DFT results

Compound; System; Functional; Remark; Result
a-SiO2 with a surface OH coverage of 4.1 per nm²; "reaction Mo(CO)6 → Mo(CO)5* + CO at a full inhibitor layer of HCOOH (bound by HCOOH + OH* → CHO2* + H2O; 4.1 per nm²), in-plane cell area 1.45 nm²"; r2SCAN+rVV10; "not checked against measurements; an unconfirmed saddle; one patch of a glass that a learned potential made; the slab has a lower form"; "transition-state energy relative to the separated reactants 0.90 eV; activation energy from the adsorbed state 1.45 eV; inhibitor-induced shift in transition-state energy (inhibited minus uninhibited surface, each at its best site) 0.53 eV"
bare TiN(100); "reaction Ru(dmbd)(CO)3 → Ru(dmbd)(CO)2* + CO* (Ru(dmbd)(CO)3 = tricarbonyl(2,3-dimethylbutadiene)ruthenium) at a full inhibitor layer of acetylacetone (enol) (bound by Hacac → C5H7O2* + ½ H2; 3.4 per nm²), 1.78 nm² cell"; optB88-vdW//r2SCAN+rVV10; "not checked against measurements; from a constrained structure, not a true saddle"; "transition-state energy relative to the separated reactants 3.21 eV; inhibitor-induced shift in transition-state energy (inhibited minus uninhibited surface, each at its best site) 4.05 eV"